{"formula": "S", "sg": "P3221", "xc": "LDA", "harmonic average of the effective mass of holes over crystal directions [m0]": 0.549}
{"formula": "Cd5SSe4", "sg": "Imm2", "xc": "r2SCAN", "harmonic average of the effective mass of holes over crystal directions [m0]": 0.258}
{"formula": "RbKH2", "sg": "R-3m", "xc": "r2SCAN", "remark": "doubtful", "harmonic average of the effective mass of holes over crystal directions [m0]": 1.117}
{"formula": "TaNbP2O10", "sg": "P4mm", "xc": "PW91", "remark": "doubtful", "harmonic average of the effective mass of holes over crystal directions [m0]": 1.931}
{"formula": "GaS (gallium(II) sulfide)", "sg": "P63mc", "case": "isolated sheet, layer count 3", "xc": "LDA", "harmonic average of the effective mass of holes over crystal directions [m0]": 5.094}
{"formula": "Hf5ZrSi2O16", "sg": "I-4m2", "xc": "PBEsol", "remark": "doubtful", "harmonic average of the effective mass of holes over crystal directions [m0]": 2.715}
{"formula": "Rb2SeBr3Cl3", "sg": "R-3m", "xc": "PBE+D3(BJ)", "remark": "doubtful", "harmonic average of the effective mass of holes over crystal directions [m0]": 1.371}
{"formula": "K4NiPdAs4", "sg": "C2/m", "xc": "PBEsol", "remark": "doubtful: the gap is so narrow that the bands may be inverted", "harmonic average of the effective mass of holes over crystal directions [m0]": 1.229}